Task: estimate the r2SCAN result for Tl_In in Mg9InSn2 intermetallic in P4/mmm (1 in 4).
Answer: electronic DOS in a window of about ±0.4 eV centered on the Fermi energy 0.360 states/eV per atom

Q: What does PBEsol give for Al_In (site 1 of 2) in Sc12TiIn3 intermetallic in P4/mmm (1 in 6)?
A: The electronic DOS in a window of about ±0.4 eV centered on the Fermi energy is 1.372 states/eV per atom.

Q: What does BLYP give for Mg4IrCu intermetallic in I422?
A: The electronic DOS in a window of about ±0.4 eV centered on the Fermi energy is 0.273 states/eV per atom.

Task: estimate the AM05 result for a neutral Nb vacancy (next to 2 Nb and 6 Ru) in Nb2Ru in P-3m1 (54-atom cell).
Answer: electronic DOS in a window of about ±0.4 eV centered on the Fermi energy 0.638 states/eV per atom

Task: estimate the BEEF-vdW result for Ca6PdAu5 intermetallic in C2/m.
Answer: electronic DOS in a window of about ±0.4 eV centered on the Fermi energy 0.579 states/eV per atom

Task: estimate the HSE06 result for PtCu5 intermetallic in Cm.
Answer: electronic DOS in a window of about ±0.4 eV centered on the Fermi energy 0.267 states/eV per atom

Q: What does r2SCAN+SOC give for a neutral N vacancy in Zr4N in Pm-3m (40-atom cell)?
A: The electronic DOS in a window of about ±0.4 eV centered on the Fermi energy is 0.854 states/eV per atom.

Task: estimate the HSE06 result for Pt_Ir in MgYIr4 intermetallic in F-43m (6.25% Pt) (remark: doubtful: the k-mesh, or the interpolation on it, may be too coarse).
Answer: electronic DOS in a window of about ±0.4 eV centered on the Fermi energy 0.567 states/eV per atom